Computed values

compound & space group & case & method & remark & result \\
\hline
clean wz-ZnO(10$\bar{1}$0) surface & - & Cl atom (bonded to Hf, and to Zn of the surface; one of 4 alike) of intact adsorbed HfCl4, θ = 0.75 nm⁻² & r²SCAN on r²SCAN+rVV10 geometries & - & ground-state Bader charge of Cl -0.64 e; q$_{Bader}$(Cl) with the core hole (hole charge included) 0.04 e; core-hole-induced increase in the adsorbate's Bader electron count (overestimates CT) 0.26; highest minus lowest initial-state Cl 2p3/2 core-level shift (CLS) among like atoms 0.08 eV \\
amorphous Ga-Zn-O with Ga:Zn = 5:1 & - & Ga atom (bonded to 4 O at 1.83 to 1.94 Å), no defects, quench #7 & r²SCAN with semicore states & such values missed their lab check; a learned potential made the glass & nuclear quadrupole coupling constant C_Q of ⁷¹Ga -18.3 MHz \\
Pt & Fm$\bar{3}$m & substitutional Mo solute on the Pt site at a coherent (111) twin boundary & r2SCAN & - & Bader charge of Mo at the site nearest the fault plane 1.36 e; nearest-neighbour distance of Mo at the site closest to the fault plane 2.739 Å; molybdenum Bader net charge away from the fault (bulk-like site) 1.37 e; nearest-neighbor distance of Mo far from the fault 2.734 Å; ΔV$_{rel}$ at a site remote from the fault plane -0.4 Å³ \\
zinc-blende BP & F$\bar{4}$3m & Ba atom occupying a B lattice site (Ba$_{\mathrm{B}}$) & r2SCAN & this charge state isn't settled & QTAIM charge of the Ba atom with the defect in the +2 charge state 1.16 e \\
rutile SnO2 & P42/mnm & Hg on Sn's site, net spin 2 μB at charge 0 and 1 μB at charge -1 & DD-r²SCAN & - & mass-weighted atomic displacement between the relaxed 0 and -1 charge states 1.58 amu^½ Å; peak atomic displacement for the 0/-1 charge-state pair 0.16 Å \\
C & Fd-3m & Ge on C's site next to interstitial C, charge -1, spin 1/2, about Cs symmetry, nucleus: C with 3 C at 1.33 to 1.40 Å, part of the defect and with the most spin & r²SCAN on HSE06 geometries & - & site spin magnetisation (Voronoi-cell integration) 0.662 electrons \\
zinc-blende GeSi & F$\bar{4}$3m & Au interstitial defect (Au$_{\mathrm{i}}$), modeled as ordered, q = +1 defects at 1E20/cm³, no phonon scattering by electrons or holes & r²SCAN + T-matrix and Boltzmann transport & this method missed its lab check on dopants that give free carriers; the real, disordered material conducts heat much less well; rough, as an atom is too loosely held to be harmonic & average defect scattering rate of 0.5 THz phonons from the force-constant difference alone 0.012 ns⁻¹; average defect scattering rate of 1 THz phonons from the force-constant difference alone 0.22 ns⁻¹; average defect scattering rate of 1.5 THz phonons from the force-constant difference alone 1.6 ns⁻¹; average defect scattering rate of 2 THz phonons from the force-constant difference alone 17 ns⁻¹; average defect scattering rate of 3 THz phonons from the force-constant difference alone 87 ns⁻¹; average defect scattering rate of 4 THz phonons from the force-constant difference alone 94 ns⁻¹ \\
wurtzite AlN & - & Pd atom occupying an Al lattice site (Pd$_{\mathrm{Al}}$), defect charge of -3 & r²SCAN + T-matrix & not checked against measurements; the defect's scattering is probably a little low; a charged defect's resonance can depend on the cell's size & ν$_{res}$, lowest resonant scattering frequency of phonons, sharp or broad, from phase shifts 1.9 THz \\
reaction Al(CH$_3$)$_2$Cl* → Al(CH$_3$)Cl* + CH$_3$* on the Al/Rh termination of RhAl(110) precovered by PF$_3$ at 3.0 per nm² & - & in-plane cell area 1.01 nm² & RPBE//rev-vdW-DF2 & - & energy of the activated complex relative to the reactant in the gas phase 0.32 eV; TS energy shift, covered minus clean surface, gas-referenced 0.86 eV \\
Al/Ta-codoped Hf$_{0.5}$Zr$_{0.5}$O$_2$ in the antipolar Pbca phase, 6.25 cation% Al and 6.25 cation% Ta & - & polar-phase (001) in-plane lattice, ε$_∥$ = 0%, this phase in its lowest-energy epitaxial orientation, single quasirandom Hf$_{14}$Zr$_{14}$Al$_2$Ta$_2$O$_{64}$ supercell & HSE06 on r²SCAN+rVV10 geometries & not checked against measurements & HOMO energy relative to the polar Pca2_1 film, anion-aligned -0.05 eV; E$_{CBM}$ − E$_{CBM}$(polar Pca21 film), aligned at the anions -0.14 eV \\
Al-doped ZnTe (F-43m, 5.6×10²⁰ cm⁻³, 3.12% of Zn sites substituted) & - & ordered neutral dopants, r2SCAN+rVV10 lattice parameters of the pristine host, spin-orbit coupling neglected & LAK on r²SCAN geometries & not checked against measurements & calculated undoped host band gap 2.136 eV \\
uncoated beta-Mo$_2$N(001) & - & ordered monolayer of the thiol C8H18S (R-SH → RS* + ½ H2, R = octyl), 3.69 molecules per square nanometre, with 2 in the computational cell & optB88-vdW on rev-vdW-DF2 geometries & not checked against measurements; r2SCAN+rVV10's magnetism here may be an artefact; the uncoated surface has a lower, rebuilt form & reaction energy per molecule relative to the uncoated surface and gas-phase molecules (negative = favorable) -2.97 eV \\
amorphous In-Zn oxide (In:Zn = 2:1) & - & H atom (of a hydroxyl; nearest O at 0.975 and 2.19 Å; its O has Zn at 2.05 Å (which has 4 O), In at 2.21 Å (5 O), In at 2.26 Å (4 O)) at interstitial H (charge -1; as a hydroxyl; nearest metals Zn at 2.5 Å, Zn at 2.6 Å, Zn at 2.6 Å, In at 2.7 Å and In at 2.8 Å) & LAK on r²SCAN geometries & such values missed their lab check, which had only other elements; a learned potential made the glass; it may ionize in a larger cell; metals trap two of the electrons, and in HSE06 such forms are almost never as stable as charge +1 & C_Q(²H) 0.272 MHz; quadrupole asymmetry parameter η 0.07 \\
Ga7AlAs8 & F-43m & Y on Ga's site, an ordered alloy, on the 24g site with 4 As neighbours at a mean 2.46 Å & HSE06 & - & stable dopant charge state q (the only one) 0.00 e \\
cleavage of adsorbed RuCl2(CO)3 to adsorbed RuCl(CO)3 plus adsorbed Cl on Ru/Si-terminated CsCl-type RuSi(110) precovered to 3.1 N(CH3)2 per nm² & - & 0.97 nm² cell & harmonic transition-state theory on r²SCAN+rVV10//rev-vdW-DF2 & the same calculation in rev-vdW-DF2 missed its lab check on clean surfaces' barriers; the surface itself rearranges; the barrier may be too high, as the path starts above the reactants' lowest state; may be too fast, as any rise to the separated fragments isn't counted & log10(k$_f$/s⁻¹) at 200 °C -1.5; log10(k$_f$/s⁻¹) at 300 °C 0.9; log10(k$_f$/s⁻¹) at 400 °C 2.6 \\
amorphous In-Ga-O with In:Ga = 3:1 & - & O atom (bonded to 2 In and 1 Ga; 3.77 Å from the defect) at an O vacancy holding two H (charge 0; as two H on metals; the missing O was bonded to 3 In and 1 Ga; nearest metals Ga at 2.1 Å, In at 2.2 Å, In at 2.2 Å, In at 2.3 Å and In at 3.6 Å) & r2SCAN & not checked against measurements; a learned potential made the glass; with the core hole its sign may differ & initial-state oxygen 1s core-electron binding energy minus its mean value in the film without defects 0.19 eV; O 1s binding energy shift in the initial-state approximation, relative to the same atom without the defect 0.07 eV \\
AlH(CH$_3$)$_2$(ads) → Al(CH$_3$)$_2$(ads) + H(ads) on acac-precovered (2.5 nm⁻²) Al/Sc-terminated Al$_3$Sc(111) & - & 2.03 nm² cell, acac: acetylacetonate & RPBE//rev-vdW-DF2 & the layer rearranges into a higher form than its reference, and a lower one may exist; the clean surface was searched harder than the layer; it binds differently on the clean surface; the clean surface's cell may differ in width; the top lies below the separated reactants or products & TS energy shift, covered minus clean surface, gas-referenced -0.14 eV \\
amorphous indium gallium zinc oxide with an atomic ratio of In:Ga:Zn = 1:2:1 & - & In atom (bonded to 5 O at 2.07 to 2.19 Å), no defects, quench #7 & r²SCAN with semicore states & such values missed their lab check, which had only other elements; a learned potential made the glass; the sign means little, as η is near 1 & ¹¹⁵In quadrupole coupling C_Q (eQV_zz/h) 288 MHz \\
Si2N2O & - & recoiling O atom, sinoite structure, axes c < b < a, bonded to 2 Si, 200-atom cell at 0 K, kicked about 3° off the line of one of its bonds, towards that neighbour, 3° from pointing at a bonded neighbour, 84° from the c axis, on a line that passes 0.1 Å from the Si atom 1.6 Å ahead, one trajectory after a recoil of 51.4 eV & r²SCAN molecular dynamics & the pseudopotentials are a few % off in the closest collision & excess potential energy over the defect-free crystal at t = 2.72 fs 23.37 eV; excess potential energy over the defect-free crystal at t = 3.69 fs 35.00 eV; excess potential energy over the defect-free crystal at t = 5.53 fs 12.34 eV; excess potential energy over the defect-free crystal at t = 8.25 fs 6.36 eV; excess potential energy over the defect-free crystal at t = 12.44 fs 8.79 eV; excess potential energy over the defect-free crystal at t = 18.46 fs 17.30 eV \\
Co & Fm$\bar{3}$m & Ti_Co + N_i defect complex, 108-site supercell, pair separation 3.08 Å, 3 common host neighbors, N coordinated by 6 Co & PBEsol on rescaled r²SCAN geometries & not checked against measurements & E$_{bind}$ (> 0 attractive, < 0 repulsive) 0.086 eV \\
atomic I adsorbed on Ni/Si-terminated NiSi(111) precovered with 0.6 iPr-dad per nm² & - & 1.54 nm² cell, iPr-dad: 1,4-diisopropyl-1,4-diazabutadiene & r²SCAN+rVV10//rev-vdW-DF2 & the same calculation in rev-vdW-DF2 missed its lab check on clean surfaces; the clean surface's cell may differ in width & adsorption energy difference from the bare surface (positive if weaker) -0.11 eV \\
planar-constrained hexagonal h-AlN with 12.5% of the cations replaced by Sr and 12.5% by Ti & - & cell and ions relaxed to zero stress, single Al$_{36}$Sr$_6$Ti$_6$N$_{48}$ SQS cell & HSE06 on r²SCAN+rVV10 geometries & this method missed its lab check & calculated band gap (counting any defect levels) 2.50 eV \\
Mo & Im$\bar{3}$m & solute element Pt at the (110)-oriented free surface, surface: vicinal (5 4 $\bar{1}$) (no reconstruction), step-edge direction: [1$\bar{1}$1], terrace width: 11.5 Å, coverage: 1 Pt per 8.1 Å of step, reference: Pt substituted for top-layer Mo at mid-terrace & RPBE on rescaled PBEsol geometries & not checked against measurements & site energy for substitution of a step-edge Mo atom -0.24 eV; site energy of the solute embedded in the lower terrace in place of a top-layer molybdenum atom at the step foot 0.55 eV; E$_{site}$ (solute adatom attached to the step, μ_Mo = E$_{bulk}$ per atom) -0.06 eV; site energy of the solute adsorbed on the terrace, with a bulk reservoir for the extra molybdenum atom 0.20 eV \\
Ga$_3$AlP$_4$ & P$\bar{4}$3m & Ti interstitial defect (Ti$_{\mathrm{i}}$), alloy with an ordered atomic arrangement & r²SCAN with HSE06 band edges & a lower state may be missing; less sure for a partly filled d or f shell; a charge may not be stable & (0/-1) defect level above the top of the valence band 2.28 eV; (0/-1) defect level below the bottom of the conduction band 0.00 eV \\
gaseous ScCl3(OMe2) & - & name: trichloro(dimethyl ether)scandium & CCSD(T)//ωB97X-D3(BJ) & not checked against measurements & vertical ionization energy 11.00 eV; adiabatic ionisation energy 10.09 eV; electron affinity E(optimized neutral) − E(optimized anion) 0.39 eV; vertical detachment energy of the anion 1.21 eV \\
O on C's site with added H near the interface of nitrided SiO2 on the polar faces of 4H-SiC & - & 6.8 Å into 4H-SiC from interface 1, Si face (0001) of 4H-SiC against nitrided SiO$_2$ & r2SCAN & one site in one model; shallow levels aren't counted; the passivant doesn't stay bonded at the defect & stable charge state q at E$_F$ = E$_V$ (4H-SiC) 1 e; most stable charge state when E$_F$ lies at the CBM of 4H-SiC 0.00 e \\
α-Al$_2$O$_3$ & - & Ga–vacancy complex (Ga$_{\mathrm{Al}}$–Va$_{\mathrm{O}}$), spin magnetic moments of 0 and 1 μB in charge states +2 and +1, respectively, metastable in charge state +1 & HISS & one charge is never the lowest (negative U); this method missed its lab check & (+2/+1) defect level above the top of the valence band 4.19 eV; (+2/+1) defect level below the bottom of the conduction band 5.25 eV \\
amorphous indium gallium zinc oxide with an atomic ratio of In:Ga:Zn = 2:1:3 & - & O atom (bonded to 3 In and 1 Zn; to 2 In and 2 Zn without the defect; 3.10 Å from the defect) at interstitial H (charge -1; as H on metal; nearest metals Zn at 1.7 Å, In at 1.9 Å, Zn at 2.9 Å, Zn at 3.4 Å and Ga at 3.5 Å) & r2SCAN & not checked against measurements; a learned potential made the glass; usually not the lowest form at this charge; includes a lasting rearrangement of the glass; without the cell's charged background, about 0.2 eV higher per unit of positive charge; with the core hole its sign may differ & initial-state oxygen 1s core-electron binding energy minus its mean value in the film without defects -0.47 eV; O 1s binding energy shift in the initial-state approximation, relative to the same atom without the defect -0.11 eV \\
interstitial H near the interface of Al2O3 on cation-terminated In0.5Ga0.5As(001) & - & 0.1 Å into the amorphous Al2O3 from interface 1, the upper cation-terminated (001) face of In0.5Ga0.5As against Al2O3, bonded to 1 O at charge +1, bonded to 1 O at charge -1, Fermi level at the VBM of In0.5Ga0.5As, against H2 molecules & r2SCAN & one site in one model; the H stays a proton, with its electrons on the stack's own atoms; not checked against measurements & ΔH$_f$ (q = 0) 0.61 eV; ΔH$_f$ (q = -1) 1.24 eV \\
Au adsorbed on free-standing single-layer TiS$_3$ & - & - & dielectric-dependent range-separated hybrid r²SCAN & depends on the cell's size; the same atoms are lower as another defect; such values missed their lab check & (+1/0) defect level above the top of the valence band 0.77 eV; (+1/0) defect level below the bottom of the conduction band 0.73 eV; ε(+1/0) vs. vacuum -5.25 eV \\
SiH2Cl adsorbed on Si-terminated tetragonal MoSi2(112) precovered with 8.1 Cl per nm² & - & 1.24 nm² cell & r²SCAN+rVV10//rev-vdW-DF2 & the same calculation in rev-vdW-DF2 missed its lab check on clean surfaces; the surface itself rearranges; the layer rearranges into a higher form than its reference, and a lower one may exist; an adsorbed state may be short-lived; the layer has a lower arrangement that the search missed; may include a further rebuilding of the surface & adsorption energy difference from the bare surface (positive if weaker) 1.26 eV \\
amorphous In-Zn-O with In:Zn = 1:2 & - & O atom (of a hydroxyl; neighbours Zn at 2.04 Å (which has 4 O), In at 2.17 Å (6 O), In at 2.24 Å (5 O); H at 0.979 Å; 0.98 Å from the defect) at interstitial H (charge +1; as a hydroxyl; nearest metals Zn at 2.5 Å, In at 2.5 Å, In at 2.7 Å, In at 2.7 Å and In at 2.8 Å), spectral broadening 1 eV, measured ZnO peak used as the energy calibration standard & r²SCAN with a full core hole & such values missed their lab check; a learned potential made the glass & O K-edge onset energy (σ = 0.25 Mb) 533.84 eV; O K-edge XAS centroid (528–548 eV) 539.52 eV; E$_{peak}$ (O K-edge XAS, peak 1 of 2) 536.2 eV; energy of the 2nd of 2 peaks in the O K-edge XANES 538.7 eV \\